Calculated properties

compound	space group	case	theory	result
Sr4Au5Ge3	Cm	-	DFT (r2SCAN)	lattice constant a 11.16 Å; lattice constant b 4.642 Å; lattice constant c 11.16 Å
Nb₄CuSi	P4/mcc	Pt-on-Cu substitution, substituted fraction x = 1/4	DFT (r2SCAN)	lattice constant a 6.261 Å; lattice constant c 5.008 Å; mean distance from the doped site to its 10 nearest neighbours 2.668 Å; change in volume per atom 1.249 %
LiNbCoAl	F-43m	-	DFT (r2SCAN)	lattice constant a 5.918 Å
Mg₃Zr₂Ga₃	Pmmm	Li-on-Mg substitution (site 1 of 3), substituted fraction x = 1/12	DFT (r2SCAN)	lattice constant a 4.013 Å; lattice constant b 4.226 Å; lattice constant c 8.733 Å; mean distance from the doped site to its 12 nearest neighbours 2.963 Å; change in volume per atom -0.519 %